Calculated properties

* Cd5S2Se2Te (P1), neutral Cd monovacancy (VCd) (next to 3 S and 1 Se), 30-atom cell, μi = μi(pure element): optB88-vdW (remark: doubtful: it includes the strain energy of another functional's geometry) E_form 3.3 eV
* Ba2MgAg3Sn4 (P-4m2), neutral Mg on the Ag site (MgAg) (5-fold site), 30-atom cell, μi = μi(pure element): HSE06 (remark: doubtful: it includes the strain energy of another functional's geometry) E_form -0.1 eV
* (001)-oriented PbCdOCl2 surface (P21/c), d_slab = 8.9 Å: HSE06 surface formation energy 0.4 J/m2
* CaPt3P (I4mm), (100) surface, 8.0 Å film: rev-vdW-DF2 (remark: doubtful: it includes the strain energy of another functional's geometry) surface formation energy 1.4 J/m2